Simulation summary

amorphous SiO2 with a surface OH density of 4.1 nm⁻², reaction (O)2Ta(NMe2)3* + H2O → (O)2Ta(NMe2)2(OH)* + HNMe2 (co-reactant's ligand exchange; following O-H* + Ta(NMe2)5 → O-Ta(NMe2)4* + HNMe2 and then O-H* + O-Ta(NMe2)4* → (O)2Ta(NMe2)3* + HNMe2; the grafted Ta is bonded to two O of the surface), simulation cell of area 1.45 nm² by transition-state theory on HSE06-D3(BJ)//r2SCAN+rVV10 with a ωB97M-V cluster correction (remark: r2SCAN+rVV10 missed its lab check on barriers; a higher saddle may lie on the way; one patch of a glass that a learned potential made) → common logarithm of the reaction rate in s⁻¹ per open site under 1 Torr of reactant gas at 100 °C 3.8, common logarithm of the reaction rate in s⁻¹ per open site under 1 Torr of reactant gas at 200 °C 3.4, common logarithm of the reaction rate in s⁻¹ per open site under 1 Torr of reactant gas at 300 °C 3.1, common logarithm of the reaction rate in s⁻¹ per open site under 1 Torr of reactant gas at 400 °C 2.9, lg(k/s⁻¹) for passage over the barrier from the adsorbed state at 100 °C 5.4, lg(k/s⁻¹) for passage over the barrier from the adsorbed state at 200 °C 6.8
monoclinic HfO2 (P21/c), C on O's site next to Sc on Hf's site, charge 0, spin 1/2, on the O site with 3 Hf at a mean 2.08 Å, about C1 symmetry, nucleus: O with 4 Hf at 2.11 to 2.27 Å, 2.55 Å from the atom with the most spin by r2SCAN on HSE06 geometries (remark: in a test radical the isotropic part was over 25% off the all-electron value) → ¹⁷O Fermi contact term -15.6 MHz, anisotropic part b of the ¹⁷O hyperfine interaction (A∥ = a_iso + 2b) -4.46 MHz